Simulation summary

Task: estimate the HSE06 hybrid DFT result for C8H10ClN3O2 (P-1).
Answer: calculated direct gap Eg^dir 3.95 eV and calculated band-gap energy (incl. SOC) 3.94 eV

Task: estimate the r2SCAN meta-GGA result for La6CoPdPt2 (R3).
Answer: average volume of lanthanum atoms by Bader partitioning 29.0 Å3, average volume of cobalt atoms by Bader partitioning 25.7 Å3, average volume of palladium atoms by Bader partitioning 31.3 Å3 and average volume of platinum atoms by Bader partitioning 33.1 Å3